Simulation summary

With LDA, we obtain for a neutral hydrogen interstitial (H_i) in germanium(II) sulfide (Amm2) (24-atom simulation cell, Ge-rich chemical potentials) (remark: doubtful: it includes the strain energy of another functional's geometry) a formation energy E_f of 0.4 eV.
Calculations on neutral platinum on the rhodium site (PtRh) in Ir2RhPt (P4/mmm) (32-atom cell, chemical potentials of the pure elements) with MACE-MPA-0 (machine-learned potential) yield a formation energy E_f of 0.3 eV.
With PBEsol, we obtain for a neutral Be-on-B antisite (site 3 of 3) in BeB2C2 (Pmmn) (40-atom cell, from the pure elements) a formation energy E_f of 2.7 eV.
Calculations on neutral germanium on the silver site (GeAg) (site 3 of 3) in Sr2Ag4SnGe3 (P-4m2) (30-atom cell, chemical potentials of the pure elements) with PBEsol (remark: doubtful) yield a formation energy E_f of 0.1 eV.
With PBEsol, we obtain for a neutral zinc-site vacancy (VZn) in Cu7Zn (Fm-3m) (32-atom simulation cell, Cu-rich chemical potentials) a formation energy E_f of 1.2 eV.
With HSE06, we obtain for a neutral Ge-on-Mg antisite (site 2 of 3) in Sr2Mg4InGe3 (P-4m2) (30-atom cell, from the pure elements) (remark: doubtful: it includes the strain energy of another functional's geometry) a formation energy E_f of 1.2 eV.
With HSE06, we obtain for a neutral As-on-Al antisite (next to 1 As and 3 P) in GaAl6P4As3 (Imm2) (28-atom cell, from the pure elements) (remark: doubtful: it includes the strain energy of another functional's geometry) a formation energy E_f of 3.0 eV.
Calculations on neutral scandium on the iridium site (ScIr) in ScIrNiIn (F-43m) (32-atom cell, chemical potentials of the pure elements) with MACE-MPA-0 (machine-learned potential) yield a formation energy E_f of 1.6 eV.
Calculations on a neutral oxygen interstitial (O_i) in K2CdN12 (C2/m) (45-atom cell, chemical potentials of the pure elements) with vdW-DF2 (remark: doubtful: it includes the strain energy of another functional's geometry) yield a formation energy E_f of -0.7 eV.
Calculations on a neutral tin-site vacancy (VSn) in Mg2SnGeN4 (Pc) (32-atom cell, chemical potentials of the pure elements) with r²SCAN+D3(BJ) (remark: doubtful: it includes the strain energy of another functional's geometry) yield a formation energy E_f of 7.8 eV.
With HSE06, we obtain for a neutral tellurium-site vacancy (VTe) (next to 1 Cd and 3 Mg) in Mg2Cd3S3Te2 (Cm) (30-atom cell, chemical potentials of the pure elements) (remark: doubtful: it includes the strain energy of another functional's geometry) a formation energy E_f of 3.3 eV.
With r2SCAN, we obtain for neutral tin on the platinum site (SnPt) in SnPtO4 (P2/m) (24-atom cell, chemical potentials of the pure elements) (remark: doubtful: it includes the strain energy of another functional's geometry) a formation energy E_f of -3.8 eV.
With r2SCAN, we obtain for a neutral S vacancy (site 2 of 6) in Mg3Pb5S8 (Amm2) (32-atom cell, from the pure elements) a formation energy E_f of 2.9 eV.
With r2SCAN, we obtain for a neutral Rh-on-Cu antisite in Rh4CuZn3 (I4/mmm) (32-atom cell, from the pure elements) a formation energy E_f of 0.1 eV.
Calculations on neutral interstitial nitrogen (N_i) in In4AlN2As3 (P1) (30-atom cell, chemical potentials of the pure elements) with r2SCAN yield a formation energy E_f of 2.0 eV.
Calculations on a neutral titanium-site vacancy (VTi) in TiNi3Si4 (Pm) (32-atom cell, chemical potentials of the pure elements) with PBEsol yield a formation energy E_f of 2.3 eV.
With HSE06, we obtain for a neutral molybdenum-site vacancy (VMo) (site 2 of 8) in WMo9Ge4Si2 (P1) (32-atom cell, chemical potentials of the pure elements) (remark: doubtful: it includes the strain energy of another functional's geometry) a formation energy E_f of 1.3 eV.
With PET-OMAD-S+D3(BJ) (machine-learned potential), we obtain for a neutral Ga-on-Al antisite (site 2 of 3) in GaAl5Sb6 (R3) (48-atom cell, from the pure elements) a formation energy E_f of -0.1 eV.
Calculations on a neutral zinc-site vacancy (VZn) (5-fold site) in CaZn2Sn2 (P4/nmm) (30-atom cell, chemical potentials of the pure elements) with HSE06 (remark: doubtful: it includes the strain energy of another functional's geometry) yield a formation energy E_f of 0.0 eV.
With PET-OMat-S+D3(BJ) (machine-learned potential), we obtain for neutral gallium on the phosphorus site (GaP) (site 4 of 4) in Ga7AlP4As4 (R3m) (48-atom cell, chemical potentials of the pure elements) a formation energy E_f of 2.3 eV.
With r2SCAN, we obtain for a neutral Si vacancy (site 3 of 6) in V2Co3NiSi6 (R3m) (36-atom cell, from the pure elements) a formation energy E_f of 3.3 eV.
Calculations on a neutral Pt vacancy (site 1 of 3) in La4Pt3Zn (Pmm2) (32-atom cell, from the pure elements) with PET-OMat-S (machine-learned potential) yield a formation energy E_f of 2.3 eV.
Calculations on neutral strontium on the antimony site (SrSb) in double perovskite Sr2InSbO6 (40-atom cell, chemical potentials of the pure elements) with MACE-MPA-0 (machine-learned potential) yield a formation energy E_f of 4.2 eV.
With r2SCAN, we obtain for a neutral platinum-site vacancy (VPt) in La2RhPtZn4 (Amm2) (32-atom cell, chemical potentials of the pure elements) a formation energy E_f of 2.2 eV.